Computed values

DD-PBE0 on HSE06 geometries run on zinc-blende GaP in F4̄3m, No. 216, substitutional Si impurity at the Ga site complexed with the P vacancy, q = -1, S = 1/2, approximately C1 symmetry (remark: a lower, rearranged state exists) finished: integrated spin density summed over all Ga sites = 0.57 electrons, integrated spin density summed over all P sites = 0.38 electrons, integrated spin density summed over all Si sites = 0.05 electrons
PBEsol on HSE06 geometries run on wurtzite GaN, substitutional Tc impurity at the Ga site, Q = +1, S = 1/2, point group ~Cs finished: integrated spin density summed over all Ga sites = 0.08 electrons, integrated spin density summed over all N sites = 0.20 electrons, integrated spin density summed over all Tc sites = 0.71 electrons
PBEsol on HSE06 geometries run on ZnGaInO₄ in P2/m, No. 10, substitutional Re impurity at the Ga site, Ga/Zn row ordering, +1 charge state, spin-3/2, near-C1 symmetry finished: integrated spin density summed over all Ga sites = 0.07 electrons, integrated spin density summed over all In sites = 0.04 electrons, integrated spin density summed over all O sites = 0.87 electrons, integrated spin density summed over all Re sites = 1.95 electrons, integrated spin density summed over all Zn sites = 0.07 electrons
DD-PBE0 on HSE06 geometries run on β-Ga₂O₃ in C2/m, No. 12, substitutional Li impurity at the Ga site complexed with a substitutional Sn impurity at the Ga site, q = 0, S = 1/2, 6-fold and 6-fold coordinated Ga sites with mean O–Ga distances of 2.00 and 2.00 Å, approximate C1 symmetry finished: integrated spin density summed over all Ga sites = -0.01 electrons, integrated spin density summed over all Li sites = 0.00 electrons, integrated spin density summed over all O sites = 1.01 electrons, integrated spin density summed over all Sn sites = 0.00 electrons
PBEsol on HSE06 geometries run on bixbyite In2O3 in Ia-3, Ga on In's site next to N on O's site, charge +2, spin 1/2, on the In site with 6 O at a mean 2.19 Å, about C1 symmetry finished: integrated spin density summed over all Ga sites = 0.00 electrons, integrated spin density summed over all In sites = 0.03 electrons, integrated spin density summed over all N sites = 0.64 electrons, integrated spin density summed over all O sites = 0.32 electrons
HSE run on rutile SnO2 in P42/mnm, Ga on Sn's site next to interstitial H, charge +1, spin 1/2, about C1 symmetry finished: integrated spin density summed over all Ga sites = -0.01 electrons, integrated spin density summed over all H sites = 0.00 electrons, integrated spin density summed over all O sites = 1.02 electrons, integrated spin density summed over all Sn sites = -0.01 electrons